Relaxed structures from a DFT study of interstitial Ag at the perfect screw dislocation in Ge (Fd-3m)

They can include metastable forms and reference structures, such as a clean host or a free molecule. Learned potentials proposed many of the starting structures, and made any amorphous part.

The defect in the dipole's cell (AgGe576), relaxed in r2SCAN:
577
Lattice="21.2816 -19.7002 2.0054 20.7081 19.7002 -2.014 0 0 16.0607" pbc="T T T"
Ge 30.172 10.246 -1.012
Ge 27.838 9.471 -0.776
Ge 13.865 6.902 -0.657
Ge 13.871 9.36 -0.721
Ge 25.517 6.194 -0.572
Ge 16.187 10.207 -0.584
Ge 23.175 10.284 -0.575
Ge 25.488 13.589 -0.616
Ge 18.552 6.136 -0.49
Ge 20.866 6.981 -0.483
Ge 20.857 9.442 -0.529
Ge 16.186 12.669 -0.548
Ge 23.168 12.747 -0.521
Ge 18.501 13.509 -0.475
Ge 18.582 3.678 -0.34
Ge 18.477 15.969 -0.335
Ge 20.783 16.824 -0.317
Ge 20.723 19.281 -0.056
Ge 16.441 0.376 -0.028
Ge 23.249 0.435 -0.037
Ge 40.814 0.405 0.005
Ge 14.184 -0.476 0.051
Ge 5.842 0.474 0.083
Ge 25.75 -3.651 0.417
Ge 14.111 -2.94 0.377
Ge 5.715 2.924 0.374
Ge 36.053 3.619 0.391
Ge 33.73 2.755 0.503
Ge 28.065 -2.789 0.564
Ge 8.046 3.676 0.63
Ge 11.824 -6.299 0.745
Ge 11.832 -3.878 0.668
Ge 8.045 6.155 0.735
Ge 30.463 -6.958 0.888
Ag 30.435 -0.1 0.929
Ge 31.351 6.939 0.856
Ge 31.354 9.407 0.939
Ge 30.463 -9.427 0.961
Ge 10.36 9.424 1.016
Ge 9.47 -6.992 1.078
Ge 10.359 6.957 1.094
Ge 32.775 -6.144 1.239
Ge 29.033 3.709 1.232
Ge 29.019 6.165 1.167
Ge 12.697 10.196 1.238
Ge 26.675 10.29 1.274
Ge 26.673 12.758 1.34
Ge 32.759 -3.655 1.357
Ge 7.065 -2.775 1.434
Ge 12.749 2.798 1.406
Ge 15.05 6.102 1.397
Ge 24.355 7.008 1.449
Ge 17.361 9.401 1.438
Ge 24.349 9.469 1.415
Ge 15.013 13.486 1.449
Ge 22.038 6.168 1.532
Ge 17.368 6.941 1.489
Ge 19.678 10.242 1.478
Ge 19.67 12.702 1.524
Ge 21.983 13.546 1.51
Ge 4.751 -3.641 1.556
Ge 35.104 -2.937 1.597
Ge 26.713 2.906 1.571
Ge 15.068 3.641 1.551
Ge 10.752 -0.569 1.676
Ge 19.758 2.857 1.703
Ge 22.066 3.707 1.676
Ge 21.953 16.004 1.658
Ge 34.975 -0.491 1.901
Ge 17.523 -0.457 2.046
Ge 24.429 -0.392 1.997
Ge 2.295 0.442 1.984
Ge 12.967 0.369 1.966
Ge 19.818 0.402 2
Ge 37.296 0.373 1.995
Ge 26.709 0.457 1.952
Ge 6.978 -0.34 2.112
Ge 20.041 -16.838 2.274
Ge 22.346 -15.982 2.296
Ge 22.241 -3.693 2.313
Ge 17.589 -2.915 2.285
Ge 37.247 2.824 2.348
Ge 22.323 -13.522 2.436
Ge 19.956 -6.998 2.445
Ge 15.282 -3.76 2.387
Ge 24.549 -2.841 2.363
Ge 4.544 3.745 2.387
Ge 17.651 -12.768 2.474
Ge 24.637 -12.679 2.513
Ge 17.646 -10.304 2.529
Ge 24.637 -10.216 2.55
Ge 19.964 -9.46 2.488
Ge 15.295 -6.219 2.526
Ge 22.271 -6.153 2.457
Ge 15.328 -13.611 2.561
Ge 26.961 -6.906 2.629
Ge 10.623 -2.895 2.614
Ge 12.98 -9.51 2.73
Ge 26.953 -9.367 2.692
Ge 12.983 -7.057 2.739
Ge 29.312 -3.615 2.711
Ge 32.527 3.607 2.656
Ge 29.298 -6.096 2.831
Ge 9.199 3.01 2.763
Ge 32.534 6.083 2.792
Ge 9.104 0.599 3.047
Ge 30.175 10.25 3.003
Ge 33.98 -7.049 3.237
Ge 8.298 -6.134 3.157
Ge 30.188 2.92 3.227
Ge 11.546 6.116 3.171
Ge 27.859 6.975 3.237
Ge 27.849 9.447 3.241
Ge 8.313 -3.658 3.28
Ge 30.086 0.499 3.28
Ge 11.549 3.645 3.316
Ge 13.866 9.392 3.294
Ge 31.621 -2.842 3.408
Ge 25.527 6.189 3.448
Ge 13.871 6.928 3.361
Ge 16.189 10.213 3.43
Ge 23.17 10.277 3.436
Ge 25.482 13.578 3.385
Ge 18.542 6.13 3.522
Ge 20.859 6.975 3.528
Ge 20.852 9.435 3.483
Ge 16.184 12.672 3.464
Ge 23.164 12.738 3.489
Ge 18.498 13.516 3.539
Ge 36.28 -3.755 3.6
Ge 3.547 -2.836 3.624
Ge 16.259 2.815 3.618
Ge 25.553 3.731 3.584
Ge 38.589 -2.91 3.695
Ge 23.242 2.889 3.701
Ge 18.571 3.669 3.669
Ge 18.477 15.976 3.68
Ge 20.781 16.828 3.7
Ge 38.543 -0.451 3.938
Ge 3.385 -0.391 3.979
Ge 21.011 -0.421 4.022
Ge 27.93 -0.35 4.007
Ge 16.296 0.368 3.997
Ge 23.302 0.433 3.988
Ge 33.948 0.361 4.047
Ge 40.843 0.403 3.988
Ge 20.712 19.283 3.98
Ge 13.978 -0.492 4.102
Ge 5.64 0.462 4.061
Ge 23.523 -16.804 4.276
Ge 18.855 -16.029 4.314
Ge 18.762 -3.732 4.309
Ge 21.068 -2.877 4.288
Ge 18.787 -6.192 4.446
Ge 25.743 -3.646 4.442
Ge 14.107 -2.942 4.391
Ge 5.713 2.925 4.39
Ge 36.067 3.64 4.425
Ge 18.831 -13.568 4.46
Ge 25.808 -13.497 4.523
Ge 21.147 -12.72 4.452
Ge 21.14 -10.259 4.498
Ge 23.458 -9.416 4.542
Ge 16.472 -7.034 4.52
Ge 23.451 -6.954 4.492
Ge 14.155 -12.802 4.621
Ge 16.474 -9.496 4.553
Ge 25.769 -6.111 4.594
Ge 11.775 -3.694 4.644
Ge 28.055 -2.791 4.583
Ge 31.772 -0.584 4.553
Ge 33.751 2.794 4.567
Ge 28.128 -12.68 4.698
Ge 14.158 -10.344 4.689
Ge 28.13 -10.222 4.715
Ge 11.778 -6.175 4.746
Ge 7.991 3.863 4.685
Ge 8.001 6.283 4.766
Ge 30.47 -6.978 4.902
Ge 31.351 6.938 4.871
Ge 30.459 -9.44 4.971
Ge 10.365 9.431 5.032
Ge 31.354 9.406 4.951
Ge 9.464 -6.98 5.101
Ge 10.355 6.97 5.103
Ge 32.83 -6.305 5.24
Ge 29.028 6.154 5.229
Ge 32.837 -3.887 5.322
Ge 29.039 3.684 5.325
Ge 12.701 10.194 5.282
Ge 26.664 10.297 5.273
Ge 26.658 12.758 5.349
Ge 7.073 -2.816 5.414
Ge 15.046 6.087 5.408
Ge 24.343 9.468 5.426
Ge 12.757 2.759 5.45
Ge 22.033 6.169 5.542
Ge 17.364 6.935 5.504
Ge 24.349 7.008 5.459
Ge 17.361 9.398 5.452
Ge 19.679 10.242 5.49
Ge 19.674 12.704 5.534
Ge 15.022 13.48 5.471
Ge 21.989 13.551 5.521
Ge 4.755 -3.661 5.557
Ge 35.113 -2.938 5.614
Ge 26.71 2.913 5.611
Ge 15.073 3.62 5.568
Ge 9.068 0.552 5.688
Ge 19.751 2.858 5.71
Ge 22.06 3.709 5.683
Ge 21.963 16.012 5.669
Ge 35.202 -0.472 5.943
Ge 17.535 -0.458 6.002
Ge 6.854 -0.387 5.975
Ge 24.471 -0.386 6.039
Ge 2.298 0.441 6.048
Ge 19.821 0.401 5.972
Ge 37.459 0.374 6.012
Ge 26.773 0.464 5.981
Ge 12.84 0.324 6.128
Ge 20.045 -16.842 6.281
Ge 22.35 -15.991 6.305
Ge 22.244 -3.687 6.334
Ge 17.584 -2.913 6.29
Ge 22.327 -13.531 6.448
Ge 15.279 -3.762 6.404
Ge 24.554 -2.836 6.391
Ge 37.281 2.819 6.359
Ge 4.542 3.744 6.399
Ge 17.656 -12.757 6.494
Ge 24.641 -12.688 6.528
Ge 17.649 -10.297 6.547
Ge 19.967 -9.454 6.506
Ge 19.958 -6.994 6.465
Ge 15.297 -6.222 6.532
Ge 22.273 -6.148 6.476
Ge 15.339 -13.6 6.593
Ge 24.633 -10.229 6.564
Ge 26.953 -6.949 6.64
Ge 9.199 2.876 6.631
Ge 12.975 -9.503 6.715
Ge 26.958 -9.414 6.701
Ge 12.976 -7.042 6.703
Ge 29.278 -3.671 6.711
Ge 32.508 3.623 6.696
Ge 29.279 -6.139 6.841
Ge 10.622 -3.024 6.775
Ge 32.523 6.101 6.819
Ge 30.17 10.249 7.015
Ge 31.791 -0.665 7.093
Ge 10.715 -0.614 7.062
Ge 8.276 -6.132 7.178
Ge 11.527 6.108 7.18
Ge 27.828 7.035 7.234
Ge 27.833 9.484 7.245
Ge 33.99 -7.056 7.301
Ge 8.272 -3.661 7.325
Ge 31.642 -3.075 7.276
Ge 30.196 2.852 7.341
Ge 11.509 3.635 7.299
Ge 13.876 9.35 7.308
Ge 13.867 6.894 7.372
Ge 16.19 10.202 7.446
Ge 23.172 10.287 7.449
Ge 25.485 13.595 7.403
Ge 18.548 6.139 7.536
Ge 25.516 6.198 7.46
Ge 20.862 6.983 7.541
Ge 20.854 9.444 7.498
Ge 16.192 12.664 7.482
Ge 23.166 12.75 7.506
Ge 36.293 -3.763 7.607
Ge 3.566 -2.835 7.627
Ge 16.274 2.825 7.641
Ge 25.531 3.741 7.607
Ge 18.505 13.506 7.555
Ge 38.596 -2.913 7.718
Ge 23.223 2.895 7.714
Ge 18.579 3.68 7.683
Ge 18.485 15.965 7.695
Ge 20.788 16.823 7.713
Ge 33.904 0.313 7.929
Ge 38.57 -0.458 7.995
Ge 3.525 -0.387 8.001
Ge 20.96 -0.419 8.026
Ge 16.434 0.378 7.992
Ge 23.256 0.437 7.986
Ge 40.841 0.407 8.024
Ge 20.733 19.28 7.972
Ge 14.179 -0.476 8.074
Ge 27.864 -0.374 8.08
Ge 5.841 0.474 8.112
Ge 23.518 -16.801 8.299
Ge 18.875 -16.02 8.327
Ge 18.752 -3.726 8.321
Ge 21.057 -2.874 8.301
Ge 14.109 -2.94 8.405
Ge 30.099 0.548 8.353
Ge 5.714 2.923 8.403
Ge 36.075 3.622 8.427
Ge 18.842 -13.562 8.473
Ge 25.811 -13.497 8.548
Ge 21.155 -12.717 8.464
Ge 21.145 -10.258 8.511
Ge 16.463 -7.031 8.538
Ge 23.454 -6.955 8.508
Ge 18.778 -6.187 8.461
Ge 25.753 -3.655 8.457
Ge 14.147 -12.781 8.64
Ge 16.471 -9.492 8.57
Ge 23.461 -9.415 8.556
Ge 25.774 -6.118 8.604
Ge 28.072 -2.808 8.611
Ge 33.76 2.756 8.55
Ge 14.144 -10.312 8.703
Ge 11.831 -3.878 8.696
Ge 8.046 3.673 8.661
Ge 28.123 -12.662 8.766
Ge 28.127 -10.208 8.762
Ge 11.823 -6.298 8.774
Ge 8.045 6.152 8.766
Ge 30.469 -6.974 8.919
Ge 31.348 6.968 8.892
Ge 30.464 -9.44 8.992
Ge 10.361 9.416 9.049
Ge 31.355 9.429 8.97
Ge 9.469 -6.99 9.106
Ge 10.36 6.95 9.126
Ge 28.993 6.268 9.218
Ge 32.802 -6.219 9.268
Ge 28.993 3.842 9.291
Ge 12.704 10.17 9.274
Ge 26.663 10.317 9.289
Ge 32.812 -3.761 9.367
Ge 12.749 2.799 9.436
Ge 15.049 6.104 9.43
Ge 24.344 9.479 9.441
Ge 26.667 12.777 9.361
Ge 7.064 -2.774 9.463
Ge 17.369 6.94 9.52
Ge 24.344 7.018 9.473
Ge 17.362 9.4 9.471
Ge 19.679 10.242 9.509
Ge 15.02 13.476 9.481
Ge 21.983 13.546 9.541
Ge 4.749 -3.637 9.581
Ge 35.128 -2.949 9.622
Ge 26.707 2.917 9.613
Ge 15.068 3.642 9.582
Ge 22.03 6.174 9.558
Ge 19.67 12.702 9.557
Ge 10.751 -0.568 9.704
Ge 19.747 2.86 9.728
Ge 22.052 3.713 9.701
Ge 21.953 16.005 9.691
Ge 35.083 -0.493 9.907
Ge 24.389 -0.384 10.039
Ge 2.302 0.442 10.014
Ge 12.967 0.37 9.994
Ge 19.799 0.404 10.011
Ge 37.374 0.373 10.01
Ge 26.662 0.46 10.011
Ge 17.51 -0.455 10.065
Ge 6.975 -0.339 10.143
Ge 20.051 -16.837 10.3
Ge 22.352 -15.98 10.324
Ge 22.238 -3.691 10.344
Ge 17.585 -2.913 10.313
Ge 15.28 -3.757 10.415
Ge 24.543 -2.832 10.394
Ge 37.276 2.823 10.375
Ge 4.545 3.744 10.418
Ge 22.325 -13.52 10.465
Ge 17.658 -12.765 10.506
Ge 24.638 -12.679 10.543
Ge 19.966 -9.458 10.518
Ge 19.956 -6.997 10.475
Ge 22.271 -6.15 10.489
Ge 15.338 -13.609 10.595
Ge 17.649 -10.302 10.56
Ge 24.637 -10.217 10.58
Ge 15.296 -6.215 10.555
Ge 10.623 -2.892 10.643
Ge 26.953 -9.372 10.723
Ge 26.959 -6.911 10.662
Ge 29.314 -3.637 10.746
Ge 32.544 3.647 10.672
Ge 12.982 -9.5 10.761
Ge 12.984 -7.049 10.769
Ge 9.199 3.009 10.794
Ge 32.543 6.116 10.822
Ge 29.298 -6.115 10.859
Ge 30.117 0.589 10.983
Ge 30.173 10.268 11.035
Ge 9.103 0.599 11.078
Ge 8.297 -6.128 11.185
Ge 30.191 3.016 11.228
Ge 11.548 6.114 11.205
Ge 33.998 -7.084 11.275
Ge 8.313 -3.654 11.308
Ge 11.55 3.643 11.348
Ge 27.815 7.07 11.254
Ge 13.867 9.391 11.338
Ge 27.829 9.514 11.267
Ge 31.657 -2.946 11.362
Ge 13.873 6.926 11.399
Ge 25.483 13.578 11.419
Ge 25.511 6.209 11.473
Ge 20.852 9.436 11.515
Ge 16.191 10.21 11.465
Ge 23.169 10.28 11.467
Ge 16.184 12.67 11.502
Ge 23.164 12.74 11.521
Ge 36.29 -3.765 11.63
Ge 16.258 2.816 11.649
Ge 25.527 3.749 11.607
Ge 18.542 6.131 11.553
Ge 20.857 6.976 11.559
Ge 18.498 13.514 11.574
Ge 38.597 -2.916 11.726
Ge 3.548 -2.838 11.655
Ge 23.22 2.9 11.727
Ge 18.569 3.67 11.7
Ge 18.474 15.975 11.718
Ge 20.779 16.827 11.736
Ge 38.572 -0.456 11.972
Ge 3.384 -0.392 12.014
Ge 20.962 -0.422 12.038
Ge 27.991 -0.303 12.023
Ge 16.297 0.37 12.026
Ge 23.229 0.442 11.998
Ge 34.063 0.393 11.999
Ge 40.862 0.404 12.021
Ge 20.705 19.282 12.024
Ge 13.979 -0.489 12.132
Ge 5.639 0.461 12.095
Ge 31.887 -0.619 12.198
Ge 23.525 -16.804 12.307
Ge 18.875 -16.024 12.343
Ge 18.757 -3.731 12.337
Ge 21.06 -2.876 12.316
Ge 14.108 -2.938 12.421
Ge 5.713 2.925 12.422
Ge 36.091 3.65 12.444
Ge 18.84 -13.563 12.491
Ge 21.155 -12.715 12.483
Ge 21.145 -10.253 12.528
Ge 23.458 -6.944 12.522
Ge 18.786 -6.19 12.475
Ge 25.756 -3.618 12.467
Ge 25.809 -13.498 12.554
Ge 14.166 -12.786 12.649
Ge 16.479 -9.489 12.583
Ge 23.464 -9.408 12.572
Ge 16.473 -7.029 12.55
Ge 25.778 -6.091 12.623
Ge 28.079 -2.76 12.61
Ge 33.779 2.81 12.563
Ge 28.129 -12.682 12.729
Ge 14.164 -10.331 12.719
Ge 28.13 -10.225 12.746
Ge 11.776 -3.688 12.674
Ge 7.991 3.863 12.716
Ge 11.779 -6.166 12.776
Ge 8.001 6.284 12.797
Ge 30.468 -6.983 12.933
Ge 31.353 6.962 12.896
Ge 30.458 -9.445 13.002
Ge 31.358 9.424 12.979
Ge 9.465 -6.967 13.132
Ge 10.355 6.972 13.135
Ge 10.363 9.435 13.065
Ge 29 6.252 13.204
Ge 32.83 -6.32 13.258
Ge 32.838 -3.905 13.342
Ge 29.005 3.82 13.29
Ge 12.694 10.213 13.32
Ge 26.66 10.307 13.321
Ge 7.075 -2.816 13.446
Ge 15.048 6.086 13.444
Ge 26.657 12.765 13.39
Ge 12.76 2.759 13.484
Ge 17.366 6.934 13.539
Ge 24.345 7.013 13.493
Ge 17.362 9.397 13.486
Ge 24.341 9.473 13.46
Ge 19.681 10.241 13.524
Ge 15.014 13.488 13.503
Ge 4.756 -3.661 13.591
Ge 35.109 -2.937 13.632
Ge 26.706 2.923 13.609
Ge 15.076 3.619 13.603
Ge 22.031 6.171 13.576
Ge 19.674 12.703 13.569
Ge 21.99 13.55 13.555
Ge 9.07 0.552 13.72
Ge 19.747 2.859 13.743
Ge 22.053 3.711 13.718
Ge 21.963 16.011 13.702
Ge 17.53 -0.456 14.037
Ge 35.21 -0.468 13.956
Ge 6.856 -0.387 14.008
Ge 24.378 -0.385 14.03
Ge 19.812 0.402 14.009
Ge 37.467 0.377 14.033
Ge 26.663 0.457 13.961
Ge 2.295 0.438 14.087
Ge 12.845 0.324 14.162
Ge 20.052 -16.842 14.315
Ge 22.356 -15.99 14.338
Ge 17.584 -2.911 14.321
Ge 15.28 -3.759 14.435
Ge 22.239 -3.69 14.36
Ge 24.542 -2.827 14.411
Ge 37.28 2.821 14.39
Ge 4.542 3.745 14.431
Ge 22.33 -13.529 14.479
Ge 17.663 -12.752 14.522
Ge 19.969 -9.452 14.536
Ge 19.958 -6.993 14.494
Ge 22.272 -6.149 14.506
Ge 29.714 0.558 14.524
Ge 15.347 -13.59 14.618
Ge 24.643 -12.685 14.559
Ge 17.652 -10.292 14.576
Ge 24.636 -10.225 14.594
Ge 15.299 -6.217 14.562
Ge 12.979 -9.491 14.744
Ge 26.96 -9.408 14.73
Ge 12.978 -7.033 14.732
Ge 26.955 -6.941 14.667
Ge 29.269 -3.658 14.727
Ge 9.2 2.877 14.662
Ge 32.522 3.631 14.678
Ge 10.624 -3.022 14.807
Ge 31.848 -0.648 14.79
Ge 32.53 6.103 14.834
Ge 29.28 -6.126 14.867
Ge 10.719 -0.613 15.096
Ge 8.277 -6.13 15.212
Ge 31.626 -3.026 15.25
Ge 30.184 2.894 15.188
Ge 11.526 6.11 15.211
Ge 33.974 -7.029 15.344
Ge 11.509 3.636 15.33
Ge 27.835 7.018 15.273
Ge 8.274 -3.66 15.358
Ge 36.274 -3.753 15.64
Ge 25.537 3.735 15.623
Ge 3.568 -2.838 15.662
Ge 16.278 2.822 15.676
Ge 23.227 2.892 15.743
Ge 38.58 -2.908 15.752
Ge 33.862 0.32 15.918
Ge 38.531 -0.454 16.043
Ge 3.526 -0.39 16.037
Ge 27.89 -0.355 16.041
Ge 20.956 -0.419 16.066
Ge 23.518 -16.802 16.333
Ge 21.059 -2.875 16.331
Ge 18.874 -16.02 16.358
Ge 18.754 -3.726 16.352
Ge 18.841 -13.561 16.504
Ge 21.155 -12.718 16.494
Ge 21.145 -10.258 16.542
Ge 23.454 -6.955 16.536
Ge 18.779 -6.186 16.491
Ge 25.811 -13.496 16.579
Ge 16.473 -9.489 16.599
Ge 23.461 -9.415 16.586
Ge 16.464 -7.029 16.568
Ge 25.773 -6.115 16.631
Ge 14.148 -12.773 16.661
Ge 14.146 -10.306 16.73
Ge 28.123 -12.657 16.796
Ge 28.128 -10.203 16.792
